| Compound | Space group | Functional | Energy of formation [eV per atom] |
|---|---|---|---|
| BaSrMgLaTe4 | P2/m | r²SCAN | -1.7 |